{"compound": "gas-phase transition state en route from MoO2F2 and Si2H6 to the addition product MoO(SiH3O)(SiH3)F2", "system": "reaction path with 2S+1 = 1", "method": "ωB97X-D3(BJ)", "unsigned imaginary frequency νi [cm-1]": 255, "r(Mo–Si) for the extra bond linking the two reactants [Å]": 2.84, "Mayer bond order (MBO) of the additional Mo–Si bond linking the reactants": 0.31, "total Hirshfeld charge of the reactant 1 fragment [e]": -0.11}
{"compound": "the transition state of the gas-phase reaction WF6 + Si(NH2)4 → W(NHSi(NH2)3)F5 + HF", "system": "singlet path; second reactant: a molecular model of an amino group; surface modeled: silicon nitride", "method": "ωB97X-D3(BJ)", "remark": "another of the model's groups binds in the highest saddle, which may lie too low", "unsigned imaginary frequency νi [cm-1]": 526, "r(W–N) for the extra bond linking the two reactants [Å]": 2.31, "Mayer bond order (MBO) of the additional W–N bond linking the reactants": 0.52, "total Hirshfeld charge of the reactant 1 fragment [e]": -0.38}
{"compound": "the transition state of the gas-phase reaction Si(OCH3)3(CH2CH2CH3) + Si(O)(OSiH3)3 → Si(OCH3)3(CH2CH2CH2) + Si(OH)(OSiH3)3", "system": "doublet path; second reactant: a molecular model of a non-bridging oxygen, which is an Si-O radical; surface modeled: silica", "method": "ωB97X-D3(BJ)", "unsigned imaginary frequency νi [cm-1]": 232, "total Hirshfeld charge of the reactant 1 fragment [e]": 0.15, "spin density summed over the first reactant's atoms": 0.26}
{"compound": "the transition state of the gas-phase protolysis TiI4 + HCOOH → Ti(HCOO)I3 + HI", "system": "singlet path", "method": "ωB97X-D3(BJ)", "unsigned imaginary frequency νi [cm-1]": 234, "total Hirshfeld charge of the reactant 1 fragment [e]": 0.05}
{"compound": "transition state of the gas-phase reaction MoO2Br2 + SiH(OSiH3)3 → Mo(OSi(OSiH3)3)(OH)Br2", "system": "singlet path; second reactant: a molecular model of a hydride; surface modeled: silica", "method": "ωB97X-D3(BJ)", "unsigned imaginary frequency νi [cm-1]": 1115, "r(Mo–Si) for the extra bond linking the two reactants [Å]": 3.29, "Mayer bond order (MBO) of the additional Mo–Si bond linking the reactants": 0.18, "r(Mo–H) for the extra bond linking the two reactants [Å]": 2.44, "Mayer bond order (MBO) of the additional Mo–H bond linking the reactants": 0.20, "total Hirshfeld charge of the reactant 1 fragment [e]": 0.05}
{"compound": "transition state of the gas-phase reaction Ru(tmm)(CO)2 + Si(OH)3(Si(OH)3) → Ru(Si(OH)3)2(tmm)(CO)2", "system": "singlet path; second reactant: a molecular model of an oxygen vacancy, which is an Si-Si bond; surface modeled: silica; tmm: trimethylenemethane", "method": "ωB97X-D3(BJ)", "unsigned imaginary frequency νi [cm-1]": 55, "total Hirshfeld charge of the reactant 1 fragment [e]": 0.07}
{"compound": "transition state (TS) of MoOF4(g) + cyclo[CH2SiH2CH2SiH2](g) → MoO(CH2SiH2CH2SiH2F)F3(g)", "system": "singlet path; second reactant: a molecular model of a carbosilane ring of two Si; surface modeled: a low-k organosilicate", "method": "ωB97X-V", "unsigned imaginary frequency νi [cm-1]": 209, "total Hirshfeld charge of the reactant 1 fragment [e]": -0.07}
{"compound": "SiCl4 + H2O2 → SiCl3OOH + HCl protolysis transition state in the gas phase", "system": "reaction path with 2S+1 = 1", "method": "ωB97X-D3(BJ)", "unsigned imaginary frequency νi [cm-1]": 556, "total Hirshfeld charge of the reactant 1 fragment [e]": -0.14}
{"compound": "gas-phase silyl-transfer TS leading from the reactants TiCl4 and SiH4 to the products Ti(SiH3)Cl3 and HCl", "system": "reaction path with 2S+1 = 1", "method": "ωB97X-D3(BJ)", "unsigned imaginary frequency νi [cm-1]": 467, "r(Ti–H) for the extra bond linking the two reactants [Å]": 2.05, "Mayer bond order (MBO) of the additional Ti–H bond linking the reactants": 0.15, "total Hirshfeld charge of the reactant 1 fragment [e]": -0.08}
{"compound": "activated complex through which AlH(CH3)2 and Zn(C2H5)2 exchange ligands in the gas phase to form AlH(C2H5)(CH3) and Zn(C2H5)(CH3)", "system": "reaction path with 2S+1 = 1", "method": "ωB97X-D3(BJ)", "unsigned imaginary frequency νi [cm-1]": 85, "r(Al–Zn) for the extra bond linking the two reactants [Å]": 2.42, "Mayer bond order (MBO) of the additional Al–Zn bond linking the reactants": 0.19, "total Hirshfeld charge of the reactant 1 fragment [e]": -0.16}
{"compound": "transition state of the gas-phase oxidative addition MoCp(CO)(NO) + CH4 → MoH(CH3)Cp(CO)(NO)", "system": "step 2 of the 2-step singlet mechanism", "method": "ωB97X-D3(BJ)", "unsigned imaginary frequency νi [cm-1]": 810, "r(C–H) for the extra bond linking the two reactants [Å]": 1.97, "Mayer bond order (MBO) of the additional C–H bond linking the reactants": 0.13, "total Hirshfeld charge of the reactant 1 fragment [e]": 0.08}
{"compound": "TS for gas-phase activation of H2 by Co(CO)3 via oxidative addition to form CoH2(CO)3", "system": "doublet path, step 2 of 2", "method": "ωB97X-D3(BJ)", "unsigned imaginary frequency νi [cm-1]": 464, "total Hirshfeld charge of the reactant 1 fragment [e]": 0.14, "spin density summed over the first reactant's atoms": 0.98}
{"compound": "the transition state of the gas-phase protolysis Ir(MeCp)(cod) + HI → Ir(cod)I + MeCpH", "system": "singlet path; MeCpH: 1-methylcyclopentadiene, cod: 1,5-cyclooctadiene", "method": "ωB97X-D3(BJ)", "unsigned imaginary frequency νi [cm-1]": 177, "total Hirshfeld charge of the reactant 1 fragment [e]": 0.58}
{"compound": "the transition state of the gas-phase reaction Hf(N(CH3)2)4 + SiH3NHSiH3 → Hf(N(SiH3)2)(N(CH3)2)3 + HN(CH3)2", "system": "singlet path; second reactant: a molecular model of an imide bridge; surface modeled: silicon nitride", "method": "ωB97X-D3(BJ)", "unsigned imaginary frequency νi [cm-1]": 1007, "total Hirshfeld charge of the reactant 1 fragment [e]": 0.11}
{"compound": "transition state of the gas-phase reaction HfCpCl3 + Si(OH)(CH3)(OSiH3)2 → Hf(OSi(CH3)(OSiH3)2)Cl3 + CpH", "system": "singlet path; second reactant: a molecular model of a silanol beside a methyl; surface modeled: a low-k organosilicate", "method": "ωB97X-D3(BJ)", "remark": "another of the model's groups binds in the highest saddle, which may lie too low", "unsigned imaginary frequency νi [cm-1]": 1269, "r(Hf–Si) for the extra bond linking the two reactants [Å]": 3.52, "Mayer bond order (MBO) of the additional Hf–Si bond linking the reactants": 0.14, "r(Hf–H) for the extra bond linking the two reactants [Å]": 2.32, "Mayer bond order (MBO) of the additional Hf–H bond linking the reactants": 0.19, "total Hirshfeld charge of the reactant 1 fragment [e]": -0.01}
{"compound": "TS for the gas-phase reaction of SiCl(CH3)3 with Si(NH2)4 to give Si(CH3)3(NH2) and SiCl(NH2)3", "system": "singlet path, step 1 of 2; second reactant: a molecular model of an amino group; surface modeled: silicon nitride", "method": "ωB97X-D3(BJ)", "unsigned imaginary frequency νi [cm-1]": 84, "total Hirshfeld charge of the reactant 1 fragment [e]": -0.24}
{"compound": "gas-phase silyl-transfer TS leading from the reactants MoCl4 and SiH2Cl2 to the products Mo(SiHCl2)Cl3 and HCl", "system": "triplet pathway", "method": "ωB97X-V", "unsigned imaginary frequency νi [cm-1]": 871, "r(Mo–H) for the extra bond linking the two reactants [Å]": 1.84, "Mayer bond order (MBO) of the additional Mo–H bond linking the reactants": 0.30, "total Hirshfeld charge of the reactant 1 fragment [e]": -0.09, "spin density summed over the first reactant's atoms": 1.98}
{"compound": "transition state of the gas-phase oxidative addition Rh(acac) + CH4 → RhH(acac)(CH3)", "system": "triplet path; acac: acetylacetonate", "method": "ωB97X-D3(BJ)", "unsigned imaginary frequency νi [cm-1]": 303, "total Hirshfeld charge of the reactant 1 fragment [e]": 0.10, "spin density summed over the first reactant's atoms": 1.85}
{"compound": "gas-phase transition state en route from WO2Cl2 and Si2H6 to the addition product W(SiH3O)2Cl2", "system": "reaction path with 2S+1 = 1", "method": "ωB97X-D3(BJ)", "remark": "spin-contaminated", "unsigned imaginary frequency νi [cm-1]": 442, "total Hirshfeld charge of the reactant 1 fragment [e]": -0.03, "magnitude of the net spin population on the first reactant's atoms": 0.54}
{"compound": "transition state of the gas-phase protolysis Ru(EtCp)(dmpd) + HCOOH → Ru(EtCp)(HCOO) + Hdmpd", "system": "singlet path; Hdmpd: 2,4-dimethyl-1,3-pentadiene, dmpd: 2,4-dimethylpentadienyl", "method": "ωB97X-D3(BJ)", "unsigned imaginary frequency νi [cm-1]": 1195, "r(Ru–H) for the extra bond linking the two reactants [Å]": 1.90, "Mayer bond order (MBO) of the additional Ru–H bond linking the reactants": 0.28, "total Hirshfeld charge of the reactant 1 fragment [e]": 0.16}
{"compound": "TS for gas-phase activation of CH3CH2I by RhCl(PF3) via oxidative addition to form Rh(C2H5)ClI(PF3)", "system": "reaction path with 2S+1 = 1", "method": "ωB97X-D3(BJ)", "unsigned imaginary frequency νi [cm-1]": 302, "r(Rh–C) for the extra bond linking the two reactants [Å]": 2.49, "Mayer bond order (MBO) of the additional Rh–C bond linking the reactants": 0.16, "r(Rh–H) for the extra bond linking the two reactants [Å]": 2.00, "Mayer bond order (MBO) of the additional Rh–H bond linking the reactants": 0.13, "total Hirshfeld charge of the reactant 1 fragment [e]": -0.20}
{"compound": "transition state (TS) of H2O(g) + cyclo[OSiH2OSiH2OSiH2OSiH2](g) → HOSiH2OSiH2OSiH2OSiH2OH(g)", "system": "singlet path; second reactant: a molecular model of a siloxane ring of four Si; surface modeled: silica", "method": "ωB97X-D3(BJ)", "unsigned imaginary frequency νi [cm-1]": 757, "total Hirshfeld charge of the reactant 1 fragment [e]": 0.03}
{"compound": "activated complex through which SiCl4 and AlH3 exchange ligands in the gas phase to form SiHCl3 and AlH2Cl", "system": "step 2 of the 2-step singlet mechanism", "method": "ωB97X-D3(BJ)", "unsigned imaginary frequency νi [cm-1]": 96, "r(Si–Al) for the extra bond linking the two reactants [Å]": 2.88, "Mayer bond order (MBO) of the additional Si–Al bond linking the reactants": 0.18, "total Hirshfeld charge of the reactant 1 fragment [e]": -0.03}
{"compound": "SiHCl3 + CH3OH → SiHCl2OCH3 + HCl protolysis transition state in the gas phase", "system": "reaction path with 2S+1 = 1", "method": "ωB97X-D3(BJ)", "unsigned imaginary frequency νi [cm-1]": 231, "total Hirshfeld charge of the reactant 1 fragment [e]": -0.24}
{"compound": "activated complex through which RuCl2(CO)3 and BH3 exchange ligands in the gas phase to form RuHCl(CO)3 and BH2Cl", "system": "step 2 of the 2-step singlet mechanism", "method": "ωB97X-D3(BJ)", "unsigned imaginary frequency νi [cm-1]": 221, "total Hirshfeld charge of the reactant 1 fragment [e]": 0.03}
{"compound": "NiCl2 + HCOOH → Ni(HCOO)Cl + HCl protolysis transition state in the gas phase", "system": "triplet pathway", "method": "ωB97X-D3(BJ)", "unsigned imaginary frequency νi [cm-1]": 435, "total Hirshfeld charge of the reactant 1 fragment [e]": 0.05, "spin density summed over the first reactant's atoms": 1.91}
{"compound": "transition state of the gas-phase reaction Hf(CH3O)(MeCp)2(CH3) + SiH3OH → Hf(OSiH3)(CH3O)(MeCp)2 + CH4", "system": "singlet path; second reactant: a molecular model of a lone silanol, in its smallest model; surface modeled: silica", "method": "ωB97X-D3(BJ)", "unsigned imaginary frequency νi [cm-1]": 1035, "r(Hf–H) for the extra bond linking the two reactants [Å]": 2.17, "Mayer bond order (MBO) of the additional Hf–H bond linking the reactants": 0.19, "r(O–Si) for the extra bond linking the two reactants [Å]": 2.14, "Mayer bond order (MBO) of the additional O–Si bond linking the reactants": 0.33, "total Hirshfeld charge of the reactant 1 fragment [e]": 0.22}
{"compound": "the transition state of the gas-phase reaction HF + Si(OSiH3)3 → H + SiF(OSiH3)3", "system": "doublet path; second reactant: a molecular model of an E′ centre, which is a threefold Si with an unpaired electron; surface modeled: silica", "method": "ωB97X-D3(BJ)", "unsigned imaginary frequency νi [cm-1]": 393, "r(H–Si) for the extra bond linking the two reactants [Å]": 1.66, "Mayer bond order (MBO) of the additional H–Si bond linking the reactants": 0.56, "total Hirshfeld charge of the reactant 1 fragment [e]": -0.08, "spin density summed over the first reactant's atoms": 0.63}
{"compound": "transition state of the gas-phase ligand exchange Ni(CH2CHCH2)Cp + SiH2Cl2 → NiHCp + SiHCl2CH2CHCH2", "system": "reaction path with 2S+1 = 1", "method": "ωB97X-D3(BJ)", "unsigned imaginary frequency νi [cm-1]": 111, "r(Ni–Si) for the extra bond linking the two reactants [Å]": 2.31, "Mayer bond order (MBO) of the additional Ni–Si bond linking the reactants": 0.48, "total Hirshfeld charge of the reactant 1 fragment [e]": 0.13}
{"compound": "gas-phase transition state en route from MoO2Cl2 and HI to the addition product MoO(OH)Cl2I", "system": "reaction path with 2S+1 = 1", "method": "ωB97X-D3(BJ)", "unsigned imaginary frequency νi [cm-1]": 1056, "total Hirshfeld charge of the reactant 1 fragment [e]": 0.16}
{"compound": "gas-phase transition state en route from RuO4 and NH3 to the addition product RuO2(NH2O)(OH)", "system": "reaction path with 2S+1 = 1", "method": "ωB97X-D3(BJ)", "unsigned imaginary frequency νi [cm-1]": 1041, "r(Ru–N) for the extra bond linking the two reactants [Å]": 2.97, "Mayer bond order (MBO) of the additional Ru–N bond linking the reactants": 0.18, "total Hirshfeld charge of the reactant 1 fragment [e]": -0.37, "magnitude of the net spin population on the first reactant's atoms": 0.25}
{"compound": "gas-phase silyl-transfer TS leading from the reactants TiI4 and Si2H6 to the products Ti(SiH3)I3 and SiH3I", "system": "reaction path with 2S+1 = 1", "method": "ωB97X-D3(BJ)", "unsigned imaginary frequency νi [cm-1]": 212, "r(Ti–H) for the extra bond linking the two reactants [Å]": 2.12, "Mayer bond order (MBO) of the additional Ti–H bond linking the reactants": 0.21, "r(Ti–Si) for the extra bond linking the two reactants [Å]": 2.89, "Mayer bond order (MBO) of the additional Ti–Si bond linking the reactants": 0.28, "total Hirshfeld charge of the reactant 1 fragment [e]": -0.04}